Computed values

With HSE, we obtain for aluminum-site tin in Al2B5N7 (C2, monoclinic) (1 out of 6) a theoretical widest gap near the Fermi level of 4.699 eV and a theoretical gap between filled and empty levels of 0.000 eV.
With HSE06+SOC, we obtain for LaScTl2Se4 (P2/m, monoclinic) a theoretical widest gap near the Fermi level of 1.390 eV and a theoretical gap between filled and empty levels of 1.390 eV.
Calculations on Mg2GeSiN4 (Pmn21, orthorhombic) with CAM-B3LYP yield a theoretical widest gap near the Fermi level of 7.332 eV and a theoretical gap between filled and empty levels of 7.332 eV.
Calculations on Cd2Zn4SSe5 (Cm, monoclinic) with HSE yield a theoretical widest gap near the Fermi level of 2.040 eV and a theoretical gap between filled and empty levels of 2.040 eV.
Calculations on silicon-site tin in orthorhombic BaSiO3 (1 out of 8) with AM05 yield a theoretical widest gap near the Fermi level of 3.538 eV and a theoretical gap between filled and empty levels of 3.538 eV.
With HSE, we obtain for LiBaP (P-6m2, hexagonal) a theoretical widest gap near the Fermi level of 1.401 eV and a theoretical gap between filled and empty levels of 1.401 eV.
With optB88-vdW, we obtain for a neutral H interstitial in MgZn2SeTe2 (P3m1) (24-atom cell) a theoretical widest gap near the Fermi level of 0.856 eV and a theoretical gap between filled and empty levels of 0.000 eV.
Calculations on a neutral zirconium-on-silver antisite defect (site 2 of 2) in Cs2Ag2ZrS3Se (P1, triclinic) (cell size N_atoms = 36) with LDA yield a theoretical widest gap near the Fermi level of 1.395 eV and a theoretical gap between filled and empty levels of 0.036 eV.
With HSE, we obtain for ScCu4Ga3O8 (P2/m, monoclinic) a theoretical widest gap near the Fermi level of 2.548 eV and a theoretical gap between filled and empty levels of 2.548 eV.
Calculations on Cd2SnO4 (Pbam) with HSE yield a theoretical widest gap near the Fermi level of 2.085 eV and a theoretical gap between filled and empty levels of 2.085 eV.
With TASK, we obtain for K2MgSnTe4 (I-42m, tetragonal) a theoretical widest gap near the Fermi level of 1.766 eV and a theoretical gap between filled and empty levels of 1.766 eV.
In experiments on undoped Cu2ZnSiTe4 (tetragonal, I-42m), the band gap is 1.47 eV. Calculations on silicon-site niobium in stannite Cu2ZnSiTe4 (1 out of 4) with HISS yield a theoretical widest gap near the Fermi level of 1.313 eV, a theoretical gap between filled and empty levels of 1.313 eV, a net spin moment of the cell of 1 μB and a largest spin moment on one atom of 0.865 μB.
Calculations on gallium-site aluminum (site 2 of 3) in InGa2As3 (P-4m2, tetragonal) (1 out of 8) with DD-RSH-CAM yield a theoretical widest gap near the Fermi level of 0.942 eV and a theoretical gap between filled and empty levels of 0.942 eV.
With TPSSh, we obtain for ordered Cs1.5K0.5S (P-4m2, tetragonal) a theoretical widest gap near the Fermi level of 2.915 eV and a theoretical gap between filled and empty levels of 2.915 eV.
Calculations on ScSb3Se3Te3 (Cm, monoclinic) with HSE06+D3 yield a theoretical widest gap near the Fermi level of 0.632 eV and a theoretical gap between filled and empty levels of 0.632 eV.
With HSE, we obtain for tellurium-site antimony in Cu2CdSiS2Te2 (Fmm2, orthorhombic) (1 out of 8) a theoretical widest gap near the Fermi level of 0.619 eV and a theoretical gap between filled and empty levels of 0.000 eV.
Calculations on sodium-site cadmium in K3NaCu2As2 (Pm, monoclinic) (1 out of 4) with r²SCAN yield a theoretical widest gap near the Fermi level of 0.466 eV and a theoretical gap between filled and empty levels of 0.000 eV.
Calculations on SrGeBr4 (C2, monoclinic) with rVV10 yield a theoretical widest gap near the Fermi level of 2.739 eV and a theoretical gap between filled and empty levels of 2.739 eV.
With DD-RSH-CAM, we obtain for a neutral lutetium vacancy defect (site 1 of 2) in Lu2ScAlO6 (R3, rhombohedral) (cell size N_atoms = 40) a theoretical widest gap near the Fermi level of 4.500 eV, a theoretical gap between filled and empty levels of 1.739 eV, a net spin moment of the cell of 3 μB and a largest spin moment on one atom of 0.752 μB.
Calculations on sulfur-site nitrogen (site 4 of 6) in ZrSn4S6Se4 (P3m1, trigonal) (1 out of 18) with revPBE0 yield a theoretical widest gap near the Fermi level of 1.947 eV, a theoretical gap between filled and empty levels of 1.947 eV, a net spin moment of the cell of 1 μB and a largest spin moment on one atom of 0.802 μB.
Calculations on a sheet of Hf3TiSe8 with HSE yield a theoretical widest gap near the Fermi level of 0.900 eV and a theoretical gap between filled and empty levels of 0.900 eV.
Calculations on selenium-site arsenic in ordered PbS0.75Se0.25 (Pmmm, orthorhombic) (1 out of 4) with HSE yield a theoretical widest gap near the Fermi level of 0.530 eV and a theoretical gap between filled and empty levels of 0.000 eV.
Calculations on germanium-site bismuth in Ag2CdGeSe3Te (Cm, monoclinic) (1 out of 4) with HSE yield a theoretical widest gap near the Fermi level of 0.449 eV and a theoretical gap between filled and empty levels of 0.000 eV.
Calculations on oxygen-site fluorine (site 1 of 3) in CaHfGeO5 (C2/c, monoclinic) (1 out of 20) with HSE yield a theoretical widest gap near the Fermi level of 5.346 eV and a theoretical gap between filled and empty levels of 0.000 eV.
With HSE, we obtain for a neutral gallium-on-phosphorus antisite defect (site 2 of 5) in In2Ga6P7As (Cm, monoclinic) (cell size N_atoms = 32) a theoretical widest gap near the Fermi level of 0.666 eV and a theoretical gap between filled and empty levels of 0.000 eV.
Calculations on MnS2O6F2 (P-3, trigonal) with r²SCAN yield a theoretical widest gap near the Fermi level of 4.204 eV and a theoretical gap between filled and empty levels of 4.204 eV.
Experiment gives Al2SiO5 (Pnnm) a band gap of 9.2 eV (andalusite, 300 K, normal-incidence specular reflectance). Calculations on andalusite (Al2SiO5) with r²SCAN yield a theoretical widest gap near the Fermi level of 5.670 eV and a theoretical gap between filled and empty levels of 5.670 eV.
With PBEsol0, we obtain for a neutral hydrogen vacancy defect (site 2 of 2) in K3H2GeNO3 (P-1, triclinic) (cell size N_atoms = 40) a theoretical widest gap near the Fermi level of 3.441 eV, a theoretical gap between filled and empty levels of 3.441 eV, a net spin moment of the cell of 1 μB and a largest spin moment on one atom of 0.293 μB.
With HSE12, we obtain for germanium-site gallium in Li2BaGeO4 (I-42m, tetragonal) (25% Ga-doped) a theoretical widest gap near the Fermi level of 5.000 eV, a theoretical gap between filled and empty levels of 0.000 eV, a net spin moment of the cell of 1 μB and a largest spin moment on one atom of 0.212 μB.
Calculations on RaSnF6 (R-3) with HSE yield a theoretical widest gap near the Fermi level of 7.614 eV and a theoretical gap between filled and empty levels of 7.614 eV.
Calculations on Te substituting for Se in Bi2O2Se (I4/mmm) (20% Te) with GGA-PBEsol yield a theoretical widest gap near the Fermi level of 0.296 eV and a theoretical gap between filled and empty levels of 0.296 eV.
With PBEsol0, we obtain for LaYTl2S4 (P2/m, monoclinic) a theoretical widest gap near the Fermi level of 2.789 eV and a theoretical gap between filled and empty levels of 2.789 eV.